{"compound": "CaCuAuGeS4", "space_group": "C2", "method": "PBEsol", "avg. NN distance at the Cu site (2 neighbors) [Å]": 2.259}
{"compound": "AuCuSr2O4", "space_group": "C2/m", "method": "HSE06", "avg. NN distance at the Cu site (2 neighbors) [Å]": 1.857}
{"compound": "CuPtO2", "space_group": "P2/m", "method": "r2SCAN", "avg. NN distance at the Cu site (2 neighbors) [Å]": 1.912}
{"compound": "Cu2PdF5", "space_group": "C2/m", "method": "PBEsol", "avg. NN distance at the Cu site (2 neighbors) [Å]": 1.829}